First-principles data

Crystal; Space group; Functional; Remark; Formation enthalpy [eV atom⁻¹]
Ge2SnZrO6; Fm-3m; MACE-MPA-0 (machine-learned potential); -; -1.7
PdSeS; Pca21; r²SCAN+rVV10; doubtful: it includes the strain energy of another functional's geometry; -0.3
Ta4VCN4; Cm; DFT-PBE; -; -1.0
Hg2AsBr; R3m; DFT (LDA); -; -0.2
MnCdAgF6; C2/c; PBE+U; -; -2.3
Zr2NbO6; P-3m1; DFT-PBEsol; -; -3.1
ordered Ge0.5Sn0.25Si0.25O2; Pmmm; LAK; doubtful: it includes the strain energy of another functional's geometry; -2.0
SbAlPAs; R3m; PET-OMat-S (machine-learned potential); -; -0.1
ReMoS4; P-6m2; DFT (LDA); -; -0.8
CuScSTe; Pmm2; DFT (LDA); doubtful: it includes the strain energy of another functional's geometry; -1.0
ordered TaWS3.5Se0.5; P3m1; DFT-PBE; doubtful: it includes the strain energy of another functional's geometry; -0.9
V2ZrTi2N5; Cm; DFT (r2SCAN); doubtful: it includes the strain energy of another functional's geometry; -1.6